aqueous Si–H oxidation of Si(OH)F₂-H with peracetic acid as the oxidant (multistep oxidation in 1 M etchant with 3 extra explicit solvent waters) was studied in LC-ωPBE-D3(BJ)/SMD//B3LYP-D4 (remark: this method missed its lab check; in ωB97M-V/SMD it lies below a neighboring minimum, so is no barrier from that side), where its G_rel of the 2nd TS (H transfer, 25 °C, reference: reactants at infinite separation) equals 33.0 kJ/mol.

Randomly placed Si atoms on Rh sites in RhSi [Pnma] (12.0 per 100 lattice sites, or 24% of the Rh sites) was studied in PBEsol (remark: a cell changed shape, which a film might not allow), where its crystal density equals 6.65 g/cc and its relative volume difference from the pristine crystal with the same number of sites (uncertain by 0.5 percentage points or more) equals 4.4 %.

Within transition-state theory on HSE06-D3(BJ)//r²SCAN+rVV10, the reaction In(CH3)3(g) + H* → In(CH3)2* + CH4(g) (exchange with a surface group; the molecule's C atom bonds to the surface group's H atom, and the rest of the molecule stays on the surface) at a surface N adatom on H-covered AlN(0001)-2×2 with N adatoms (1.00 nm² cell) (remark: not checked against measurements; a higher saddle may lie on the way) is found to have a base-10 logarithm of the per-site rate (s⁻¹, per free site) of barrier crossing from the gas at 1 Torr and 1100 °C of -0.5, a base-10 logarithm of the per-site rate (s⁻¹, per free site) of barrier crossing from the gas at 1 Torr and 1350 °C of -0.2, a base-10 logarithm of the per-site rate (s⁻¹, per free site) of barrier crossing from the gas at 1 Torr and 1600 °C of 0.0, a log10 of the rate constant in s⁻¹ from the adsorbed state at 1100 °C of 7.4, a log10 of the rate constant in s⁻¹ from the adsorbed state at 1350 °C of 8.2 and a log10 of the rate constant in s⁻¹ from the adsorbed state at 1600 °C of 8.8.

the solid-to-gas transition of WOCl₄ (chain structure, space group I4, 1 formula unit per primitive cell) was studied in rev-vdW-DF2 (remark: this method missed its lab check on differences between like compounds; this functional's sublimation energies depend on the pseudopotentials), where its sublimation energy at 0 K without ZPE equals 107.7 kJ/mol and its sublimation enthalpy ΔH_sub at 298 K equals 103.0 kJ/mol.